r2SCAN predicts that AgAu<sub>2</sub>In (Pmmn) has a shear modulus of 19.7 GPa, a Young's modulus of 55.7 GPa, a Poisson ratio of 0.42, a density of 13.9 g/cm³, a hydrostatic bulk modulus of 110 GPa and a universal anisotropy index of 2.4.
r2SCAN gives Ag<sub>2</sub>Ti (P6/mmm) a field gradient Vzz (Ti) of -0.45 ×10²¹ V/m², a field gradient's asymmetry (Ti) of 0.00, a quadrupole coupling size (Ti) of 2.67 MHz, a highest NQR line (Ti) of 0.573 MHz, a field gradient Vzz (Ag) of 5.58 ×10²¹ V/m² and a field gradient's asymmetry (Ag) of 0.00.
r2SCAN predicts that MgRuSb (P4/nmm) has a bulk modulus of 97 GPa.
r2SCAN+rVV10 gives C16H10CuN12 (P-1) a site moments (Cu) of 0.68 μB.
r2SCAN predicts that Cu4Zn5 (I4/mmm) has a field gradient Vzz (Cu) of 0.85 ×10²¹ V/m², a field gradient's asymmetry (Cu) of 0.85, a quadrupole coupling size (Cu) of 4.53 MHz and a highest NQR line (Cu) of 2.53 MHz.
r2SCAN+U gives AgO<sub>9</sub>Pu<sub>2</sub>Rb<sub>3</sub> (P-3m1) a mean Bader basin volume (Rb) of 22.5 Å³, a mean Bader basin volume (Ag) of 17.1 Å³, a mean Bader basin volume (Pu) of 13.2 Å³ and a mean Bader basin volume (O) of 14.1 Å³.
HSE06 gives Bi<sub>2</sub>BrO<sub>4</sub>Pr (P4/mmm) (remark: 4f levels left out) a computed band gap of 2.10 eV.
r2SCAN gives C<sub>4</sub>Hf<sub>2</sub>NbTa (P2/m) an elastic constant (C44) of 231 GPa, an elastic constant (C55) of 229 GPa, an elastic constant (C66) of 213 GPa, an elastic constant (C15) of -26.7 GPa, an elastic constant (C25) of 27.9 GPa and an elastic constant (C35) of 0.8 GPa.